Relaxed structures from a DFT study of gaseous Cu(hfac)2; name: bis(hexafluoroacetylacetonato)copper

They can include metastable forms and fragments. An ion may have rearranged or come apart. Learned potentials proposed many of the starting structures.

The neutral form of Cu(hfac)2 (10 C, 1 Cu, 12 F, 2 H and 4 O atoms, doublet), relaxed in ωB97X-D3(BJ):
29
pbc="F F F"
Cu 0 -0.001 -0.002
F -4.103 0.664 1.961
C -4.144 0.523 0.629
F -5.066 1.369 0.148
F -4.535 -0.727 0.345
C -2.743 0.783 0.029
O -1.863 0.004 0.48
C -2.581 1.805 -0.912
C -1.323 2.058 -1.467
C -1.168 3.197 -2.502
F -0.294 4.105 -2.05
F -0.709 2.704 -3.66
F -2.331 3.821 -2.746
O -0.241 1.46 -1.23
H -3.436 2.405 -1.212
F 0.297 -4.109 2.047
C 1.168 -3.198 2.501
F 2.331 -3.82 2.748
F 0.705 -2.706 3.657
C 1.322 -2.059 1.466
O 0.239 -1.464 1.226
C 2.581 -1.805 0.913
C 2.742 -0.783 -0.029
C 4.144 -0.52 -0.627
F 5.068 -1.365 -0.143
F 4.532 0.73 -0.343
F 4.107 -0.663 -1.958
O 1.862 -0.006 -0.482
H 3.437 -2.403 1.215

The cation of Cu(hfac)2 (10 C, 1 Cu, 12 F, 2 H and 4 O atoms, charge +1, triplet), relaxed in ωB97X-D3(BJ):
29
pbc="F F F"
Cu 0.107 -0.077 0.04
F -4.222 -0.288 1.635
C -4.166 0.696 0.763
F -4.434 1.864 1.36
F -5.05 0.496 -0.221
C -2.749 0.803 0.131
O -1.856 0.067 0.538
C -2.577 1.805 -0.917
C -1.289 2.025 -1.568
C -1.254 3.106 -2.685
F -1.693 4.258 -2.167
F -0.036 3.254 -3.162
F -2.089 2.719 -3.656
O -0.263 1.414 -1.294
H -3.439 2.409 -1.223
F 0.326 -4.121 2.057
C 1.199 -3.228 2.529
F 2.357 -3.843 2.775
F 0.728 -2.718 3.67
C 1.368 -2.091 1.492
O 0.28 -1.481 1.251
C 2.621 -1.837 0.931
C 2.789 -0.823 -0.013
C 4.187 -0.551 -0.619
F 5.101 -1.396 -0.141
F 4.554 0.699 -0.322
F 4.126 -0.683 -1.947
O 1.896 -0.043 -0.472
H 3.477 -2.437 1.234

The anion of Cu(hfac)2 (10 C, 1 Cu, 12 F, 2 H and 4 O atoms, charge -1, singlet), relaxed in ωB97X-D3(BJ):
29
pbc="F F F"
Cu -0.074 -0.097 0.003
F -1.189 4.439 0.998
C -2.235 3.592 0.96
F -3.262 4.259 0.388
F -2.595 3.337 2.233
C -1.849 2.278 0.226
O -0.893 1.688 0.754
C -2.61 1.926 -0.908
C -2.362 0.763 -1.665
C -3.278 0.505 -2.892
F -2.552 0.473 -4.027
F -3.903 -0.683 -2.779
F -4.239 1.44 -3.067
O -1.499 -0.117 -1.51
H -3.422 2.58 -1.213
F 0.661 -4.5 1.812
C 1.295 -3.468 2.408
F 2.507 -3.922 2.794
F 0.613 -3.168 3.527
C 1.355 -2.247 1.449
O 0.243 -1.731 1.245
C 2.617 -1.903 0.926
C 2.807 -0.842 0.016
C 4.255 -0.586 -0.485
F 5.169 -1.447 0.017
F 4.661 0.654 -0.152
F 4.32 -0.686 -1.827
O 1.978 -0.052 -0.464
H 3.482 -2.485 1.234
